- ScGe2SbTe5 in P3m1, #156, (0001) in-plane biaxial strain of -1%: HSE06 calculated band gap 0.66 eV
- In3AgAu3Pd2 in P-62m, #189, external pressure of 5 GPa: revTPSS calculated band gap 0.00 eV
- Al5Ni2Hf in I4/mmm, #139: r2SCAN calculated band gap 0.00 eV
- Na2CuSbS4 in Amm2, +1.5% biaxial strain in the (001) plane: PBEsol calculated band gap 0.00 eV
- GdRbSeS in P2/m, #10: HSE06 calculated band gap 2.63 eV
- InAl5As3P3 in P3m1: HSE06 calculated band gap 1.31 eV
- Bi2MgO6 in P-31m, #162: HSE12 calculated band gap 2.18 eV [experiment: Bi2MgO6 (phase not stated): band gap = 1.8 eV (approximate, n-type conductor)]
- Hg2Cd2SeTe3 in Amm2, #38: HSE06 calculated band gap 0.43 eV
- Ga5IrNb in P4/mmm, #123, external pressure of 15 GPa: HSE06 calculated band gap 0.00 eV
- Sc2Y2GaP5 in R-3m: HSE06 calculated band gap 0.00 eV
- Fe6BSi2 in P-62m, #189, (0001) in-plane biaxial strain of +3%: HSE06 calculated band gap 0.00 eV
- A15 AuNb3, (001) in-plane biaxial strain of -2.4%: PBEsol calculated band gap 0.00 eV [experiment: unstrained AuNb3 (A15, Pm-3n): band gap = 0 eV (a metal, no gap)]
- Al8Te3Se in Amm2: mBEEF calculated band gap 0.00 eV
- MoWC in Pca21, #29: optB88-vdW calculated band gap 0.00 eV
- Ta8BP3 in P422, #89: HSE06 calculated band gap 0.00 eV
- HfTi2N3 in C2/m: PBEsol calculated band gap 0.00 eV
- C14H8Se2 in Pbca, #61: HISS calculated band gap 3.63 eV
- coesite (SiO2), (010) in-plane biaxial strain of -0.8%: mBJ calculated band gap 8.18 eV [experiment: unstrained SiO2 (amorphous, fused silica): band gap = 9.0 eV (298 K)]
- Fe2Pt5Ni3 in C2/m, +1% uniaxial strain along [010]: PBEsol calculated band gap 0.00 eV
- Cu5NiPt4 in P4/mmm, #123, (001) in-plane biaxial strain of +2%: PBEsol+DMFT calculated band gap 0.00 eV
- Ni2Ge in P63/mmc, +0.8% uniaxial strain along [11-20]: rSCAN calculated band gap 0.00 eV
- Ni5Mn4 in I4/mmm, #139, (001) in-plane biaxial strain of +3%: GAM (remark: not the ground state) calculated band gap 0.00 eV
- AgMg2O6Br in R3, #146, in the Mg2AgO6I lattice: HSE03 calculated band gap 0.00 eV
- AlInScN3 in P3m1, #156, +2.4% strain along [0001], no Poisson relaxation: PBEsol calculated band gap 0.88 eV
- Sr3Ga3Ge2TaO14 in P321, #150: SCAN calculated band gap 4.13 eV
- Rb2SnPbAsBi in P3m1, #156, ordering with P3m1 symmetry, 50% of pairs unlike: HSE06 calculated band gap 0.27 eV
- Fe2YSrO5 in P4/mmm, #123: WC calculated band gap 0.00 eV
- AlAgMgSe3 in Cc, #9: BEEF-vdW calculated band gap 1.48 eV
- Ir3Ru13 in P4/mmm, #123: HSE06 calculated band gap 0.00 eV
- C6H5N3OS in P21, #4: ωB97X calculated band gap 8.25 eV
- Tl5MgAu6Ba2 in Pm, #6: HSE06 calculated band gap 0.00 eV
- HfZr2Pt4Ge4 in Immm, at 6 GPa: HSE06 calculated band gap 0.00 eV